DFT results

formula & system & theory & remark & result \\
\hline
a-InGaZnO$_{4}$ cooled at a rate of 270 × 10¹² K/s & Ga atom (bonded to 4 O; 3.22 Å from the defect) at an O vacancy (charge +2; the missing O was bonded to 2 In and 1 Ga; nearest metals In at 2.6 Å, In at 2.6 Å, Zn at 2.8 Å, In at 2.9 Å and Ga at 3.1 Å) & HSE06 on r²SCAN geometries & such values missed their lab check; a learned potential made the glass; the sign means little, as η is near 1 & ⁷¹Ga QCC (C_Q) -24.9 MHz \\
am-Ga$_{2}$O$_{3}$ & Ga atom (bonded to 4 O at 1.83 to 1.89 Å), non-defective cell, melt-quench realization 1 & r2SCAN & such values missed their lab check; a learned potential made the glass & ⁷¹Ga QCC (C_Q) -7.9 MHz; asymmetry η$_{Q}$ of the quadrupole coupling tensor 0.38 \\
amorphous phase of In-Ga-Zn-O with 1:1:2 cation stoichiometry & Ga atom (bonded to 5 O at 1.88 to 2.15 Å), non-defective cell, melt-quench realization 3 & LAK on r²SCAN geometries & such values missed their lab check; a learned potential made the glass & ⁷¹Ga QCC (C_Q) -27.0 MHz \\
amorphous In-Ga mixed oxide with a molar In-to-Ga ratio of 1:5 & Ga atom (bonded to 4 O at 1.85 to 1.87 Å), non-defective cell, melt-quench realization 1 & HSE06 on r²SCAN geometries & such values missed their lab check; a learned potential made the glass & ⁷¹Ga QCC (C_Q) -13.0 MHz \\
amorphous Ga-Zn mixed oxide with a molar Ga-to-Zn ratio of 5:1 & Ga atom (bonded to 4 O at 1.79 to 1.89 Å) (the higher in coupling of 2 such), non-defective cell, melt-quench realization 2 & r²SCAN with semicore states & such values missed their lab check; a learned potential made the glass & ⁷¹Ga QCC (C_Q) 21.2 MHz \\
amorphous In-Ga mixed oxide with a molar In-to-Ga ratio of 1:1 & Ga atom (bonded to 4 O at 1.83 to 1.87 Å) (the higher in coupling of 2 such), non-defective cell, melt-quench realization 3 & r²SCAN with semicore states & such values missed their lab check; a learned potential made the glass & ⁷¹Ga QCC (C_Q) 10.6 MHz \\
amorphous In-Ga-Zn oxide (In:Ga:Zn = 2:2:1) & Ga atom (bonded to 4 O at 1.84 to 1.93 Å), defect-free, quenched sample 6 & HSE06 on r²SCAN geometries & such values missed their lab check; a learned potential made the glass & ⁷¹Ga QCC (C_Q) 12.8 MHz \\
amorphous phase of In-Ga-Zn-O with 1:3:2 cation stoichiometry & Ga atom (bonded to 4 O; 3.52 Å from the defect) at an O vacancy holding one H (charge -1; as H on metal; the missing O was bonded to 2 In and 1 Ga; nearest metals In at 1.4 Å, In at 1.8 Å, Ga at 2.3 Å, Zn at 3.4 Å and Zn at 3.4 Å) & LAK on r²SCAN geometries & such values missed their lab check; a learned potential made the glass; metals trap two of the electrons, and in HSE06 such forms are almost never as stable as charge +1 & ⁷¹Ga QCC (C_Q) 8.3 MHz \\